Simulation summary

Au2Zn2In [P4/mbm], (100) surface, 7.8 Å film
functional: HISS+SOC
electronic density of states near the Fermi level (within about 0.2 eV): 0.281 states/eV per atom

BaRh2In, slab cut parallel to the (10-10) plane, ~12 Å thick, indexed on the ordered crystal's axes
functional: HSE06
electronic density of states near the Fermi level (within about 0.2 eV): 0.249 states/eV per atom

Ti2GaN [R3m, rhombohedral]
functional: BEEF-vdW
electronic density of states near the Fermi level (within about 0.2 eV): 0.481 states/eV per atom
mean carrier speed at the Fermi energy: 3.258 10⁵ m/s

Zr3NbTe8 [R-3m, rhombohedral], ultrathin sheet, 1L nanosheet
functional: rVV10
remark: doubtful
electronic density of states near the Fermi level (within about 0.2 eV): 0.289 states/eV per atom

Nb2IrAl3, slab cut parallel to the (10-10) plane, ~9 Å thick, indexed on the ordered crystal's axes, outermost Al replaced by Co
functional: HISS
electronic density of states near the Fermi level (within about 0.2 eV): 0.272 states/eV per atom
spin polarization near the Fermi level: -4.14 %
maximum local spin moment: 2.335 Bohr magnetons

CaAu2GaAl [I-4m2], (100) surface, 6.2 Å film
functional: HSE06
electronic density of states near the Fermi level (within about 0.2 eV): 0.360 states/eV per atom

(100)-oriented LaPdNiSb2 surface [P4/nmm, tetragonal], 6.8 Å thick layer
functional: HSE06
remark: doubtful
electronic density of states near the Fermi level (within about 0.2 eV): 0.355 states/eV per atom

(10-10)-oriented Ti4Ir3 surface [P63/m, hexagonal], 12.9 Å thick layer
functional: r²SCAN
electronic density of states near the Fermi level (within about 0.2 eV): 0.683 states/eV per atom

Cu2Te [Cmcm, orthorhombic]
functional: r2SCAN+D3(BJ)
electronic density of states near the Fermi level (within about 0.2 eV): 0.404 states/eV per atom

(110)-oriented Sc4TiIr5 surface [P4/mmm, tetragonal], 8.7 Å thick layer
functional: r2SCAN+D3(BJ)
electronic density of states near the Fermi level (within about 0.2 eV): 0.638 states/eV per atom

GdCu [Pm-3m], (110) surface, 14.6 Å film
functional: HSE06
electronic density of states near the Fermi level (within about 0.2 eV): 0.573 states/eV per atom
spin polarization near the Fermi level: 7.94 %
maximum local spin moment: 7.274 Bohr magnetons

(100)-oriented Hf2PdGe2 surface [P4/mbm, tetragonal], 9.8 Å thick layer
functional: mBEEF
electronic density of states near the Fermi level (within about 0.2 eV): 0.578 states/eV per atom

(110)-oriented Fe5WSi4 surface [P4/mmm, tetragonal], 7.7 Å thick layer
functional: HSEsol
electronic density of states near the Fermi level (within about 0.2 eV): 0.305 states/eV per atom

(001)-oriented Nb5Ru6Pt surface [Immm, orthorhombic], 19.0 Å thick layer
functional: HISS
electronic density of states near the Fermi level (within about 0.2 eV): 0.478 states/eV per atom

SmH2 [Fm-3m], (111) surface, 9.4 Å film
functional: r²SCAN
electronic density of states near the Fermi level (within about 0.2 eV): 1.641 states/eV per atom
spin polarization near the Fermi level: 95.76 %
maximum local spin moment: 5.476 Bohr magnetons

Y3Se2 [R-3c, rhombohedral]
functional: HSE06
electronic density of states near the Fermi level (within about 0.2 eV): 0.628 states/eV per atom

(100)-oriented TiVGe surface [P4/nmm, tetragonal], 10.6 Å thick layer
functional: r²SCAN
electronic density of states near the Fermi level (within about 0.2 eV): 0.841 states/eV per atom

Ni3Ge [I4/mmm, tetragonal]
functional: rev-vdW-DF2
electronic density of states near the Fermi level (within about 0.2 eV): 0.648 states/eV per atom
mean carrier speed at the Fermi energy: 3.744 10⁵ m/s

(001)-oriented Ta5NbW6 surface [Immm, orthorhombic], 20.4 Å thick layer
functional: LDA
electronic density of states near the Fermi level (within about 0.2 eV): 0.768 states/eV per atom

W5As4 [I4/m], (110) surface, 13.6 Å film
functional: r²SCAN
electronic density of states near the Fermi level (within about 0.2 eV): 0.523 states/eV per atom

LaN2 [Fm-3m, cubic]
functional: r2SCAN+SOC
electronic density of states near the Fermi level (within about 0.2 eV): 1.380 states/eV per atom
mean carrier speed at the Fermi energy: 2.859 10⁵ m/s

(11-20)-oriented Sc4Cu2ZnAl surface [R-3m, rhombohedral], 4.6 Å thick layer
functional: r2SCAN+rVV10
electronic density of states near the Fermi level (within about 0.2 eV): 0.968 states/eV per atom

Sr3PdCu [P21/m]
functional: r²SCAN
electronic density of states near the Fermi level (within about 0.2 eV): 0.533 states/eV per atom

(100)-oriented SmCu2Sn2 surface [P4/nmm, tetragonal], 4.4 Å thick layer
functional: PBEsol
electronic density of states near the Fermi level (within about 0.2 eV): 2.527 states/eV per atom
spin polarization near the Fermi level: 70.19 %
maximum local spin moment: 5.639 Bohr magnetons

(100)-oriented Zr3CP surface [Cmcm, orthorhombic], 5.2 Å thick layer
functional: BLYP
electronic density of states near the Fermi level (within about 0.2 eV): 0.774 states/eV per atom

(100)-oriented Rh3BSn surface [I4/mcm, tetragonal], 11.4 Å thick layer
functional: r2SCAN-L
electronic density of states near the Fermi level (within about 0.2 eV): 0.427 states/eV per atom

Ti2PtAl3 [Cmmm, orthorhombic]
functional: r2SCAN+SOC
electronic density of states near the Fermi level (within about 0.2 eV): 0.612 states/eV per atom

(11-20)-oriented VPdS2 surface [P-6m2, hexagonal], 7.7 Å thick layer
functional: PBEsol
electronic density of states near the Fermi level (within about 0.2 eV): 0.679 states/eV per atom

(001)-oriented NbRuP surface [Pnma, orthorhombic], 14.3 Å thick layer
functional: PBEsol
electronic density of states near the Fermi level (within about 0.2 eV): 0.607 states/eV per atom

CrRh8, slab cut parallel to the (100) plane, approximately 8 Å thick, {110} in cubic notation, with cobalt replacing the outermost rhodium
functional: r²SCAN
electronic density of states near the Fermi level (within about 0.2 eV): 1.134 states/eV per atom
spin polarization near the Fermi level: 2.87 %
maximum local spin moment: 2.438 Bohr magnetons

(10-10)-oriented Nb2Co3Ge surface [P63/mmc, hexagonal], 12.6 Å thick layer
functional: r²SCAN
electronic density of states near the Fermi level (within about 0.2 eV): 1.078 states/eV per atom

MnFe3Co2 [Cmmm], (010) surface, 17.9 Å film
functional: r²SCAN
electronic density of states near the Fermi level (within about 0.2 eV): 0.616 states/eV per atom
spin polarization near the Fermi level: -48.41 %
maximum local spin moment: 3.263 Bohr magnetons